{"formula": "NbSnS2Se2", "sg": "P-3m1", "case": "neutral vacancy on the Se sublattice (VSe), 24-atom cell, from the pure elements", "xc": "MS1", "remark": "doubtful: it includes the strain energy of another functional's geometry", "energy of formation [eV]": 1.58}
{"formula": "Rh3Pt5", "sg": "C2", "case": "neutral vacancy on the Rh sublattice (VRh) (next to 8 Pt and 4 Rh), 32-atom cell, Rh-rich", "xc": "PBEsol", "energy of formation [eV]": 1.15}
{"formula": "delafossite PdCoO2", "case": "neutral C at an interstitial site (C_i), 28-atom cell, from the pure elements", "xc": "HSE06", "remark": "doubtful: it includes the strain energy of another functional's geometry", "energy of formation [eV]": 4.27}
{"formula": "TaNb4VN6", "sg": "R3", "case": "neutral antisite vanadium on the Ta sublattice, 48-atom cell, from the pure elements", "xc": "PET-OMat-S (machine-learned potential)", "energy of formation [eV]": 0.44}
{"formula": "RuIr3O8", "sg": "R-3", "case": "neutral Ru-on-Ir antisite, 24-atom cell, from the pure elements", "xc": "r2SCAN-L", "remark": "doubtful: it includes the strain energy of another functional's geometry", "energy of formation [eV]": -1.02}
{"formula": "In5Bi", "sg": "R32", "case": "neutral In vacancy (next to 3 Bi and 9 In), 24-atom cell, In-rich", "xc": "SevenNet-l3i5 (machine-learned potential)", "energy of formation [eV]": 0.11}
{"formula": "Ac2PH2Br", "sg": "P-3m1", "case": "neutral P vacancy, 24-atom cell, from the pure elements", "xc": "optB88-vdW", "remark": "doubtful: it includes the strain energy of another functional's geometry", "energy of formation [eV]": 4.33}
{"formula": "Ag2AuGaF6", "sg": "C2/m", "case": "neutral O at an interstitial site (O_i), 30-atom cell, from the pure elements", "xc": "r2SCAN+D3(BJ)", "energy of formation [eV]": 1.73}
{"formula": "Sr6SeTe5", "sg": "C2/m", "case": "neutral vacancy on the Te sublattice (VTe) (site 1 of 3), 36-atom cell, from the pure elements", "xc": "SevenNet-l3i5 (machine-learned potential)", "energy of formation [eV]": 2.47}
{"formula": "Na4TiO4", "sg": "P-1", "case": "neutral vacancy on the Na sublattice (VNa) (site 1 of 4), 36-atom cell, from the pure elements", "xc": "MACE-MPA-0 (machine-learned potential)", "energy of formation [eV]": 2.56}
{"formula": "Ca2Pt3Cu", "sg": "R-3m", "case": "neutral antisite Cu on the Ca sublattice (CuCa), 24-atom cell, from the pure elements", "xc": "PET-OMat-S (machine-learned potential)", "energy of formation [eV]": 2.13}
{"formula": "Sn2BiSb3Te8", "sg": "Cm", "case": "neutral vacancy on the Sb sublattice (VSb) (site 2 of 3), 42-atom cell, from the pure elements", "xc": "HSE06", "remark": "doubtful: it includes the strain energy of another functional's geometry", "energy of formation [eV]": 1.38}